First-principles data

transition-state theory on rev-vdW-DF2//r2SCAN+rVV10 (no better than guessing on published processes) predicts that the initial uptake of Mo(CO)6 with no inhibitor on Si(100)-(2×1), with one OH and one H on each dimer, and every OH on the same side of the row versus amorphous SiO2 with 4.1 OH per nm² (precursor at 10 Pa) (remark: this method missed its lab check on sticking probabilities; first steps on ideal surfaces, not a film's selectivity; one patch of a glass that a learned potential made; the slab has a lower form; this approach missed its lab check on selectivity) has a log10 of the uptake rate on hydroxylated Si over that on SiO2 (150 °C) of -4.1, a log10 of the uptake rate on hydroxylated Si over that on SiO2 (250 °C) of -3.3 and a log10 of the uptake rate on hydroxylated Si over that on SiO2 (350 °C) of -2.7.